Simulation summary

formula  symmetry  system  functional  HSE06 phonon frequency ω of the strongest Raman-active mode with 150 < ω < 450 cm⁻¹ [cm⁻¹]  absolute Raman efficiency of the dominant line in the 150 to 450 cm⁻¹ window at the HSE06 level [10⁻⁹ per cm and steradian]  total Raman scattering efficiency in the 150–450 cm⁻¹ range (HSE06, LO modes excluded) [10⁻⁹ per cm and steradian]  fraction of the full spectrum's integrated Raman intensity due to the strongest line from 150 to 450 cm⁻¹, calculated with HSE06 [%]  highest zone-centre vibrational wavenumber from HSE06, excluding the LO shift [cm⁻¹]
sodium zinc tin selenide Na2ZnSnSe4  I-42m  window: 150 450  HSE06  200  4433.7  6573.3  51  261